Within r2SCAN+rVV10, an isolated Mo adatom on Al(111) whose top layer contains Ru at a fraction of 1/4 (remark: the adatom is metastable, as it's lower once it enters or rearranges the surface; the adatom is partly embedded, or the surface buckles under it; functionals disagree on its spin; the added element's arrangement is assumed) is found to have a distance to the nearest Ru atom (at its lowest site) of 2.37 Å, a height above the clean surface's outermost atom (at its lowest site) of 0.98 Å and a magnitude of its Hirshfeld spin moment (at its lowest site) of 1.44 μB.
an isolated Na adatom on Ru(0001) was studied in r2SCAN+rVV10 (remark: the program warned about an electronic state), where its distance to the nearest Ru atom (at the easiest hop's saddle) equals 2.98 Å, its height above the clean surface's outermost atom (at the easiest hop's saddle) equals 2.64 Å, its Bader charge (at the easiest hop's saddle) equals 0.83 e and its magnitude of its Hirshfeld spin moment (at the easiest hop's saddle) equals 0.00 μB.